First-principles data

gaseous Pt(CO)2(thf), name: dicarbonyl(tetrahydrofuran)platinum by ωB97M-V//ωB97X-D3(BJ) -> weight of Pt-centered 5d orbitals in the vertical-ionization hole orbital 52 %, weight of O-centered 2p orbitals in the vertical-ionization hole orbital 16 %, weight of Pt-centered 6s orbitals in the vertical-ionization hole orbital 15 %, weight of C-centered 2p orbitals in the vertical-ionization hole orbital 9 %, RMS radius of the vertically ionized orbital 1.7 Å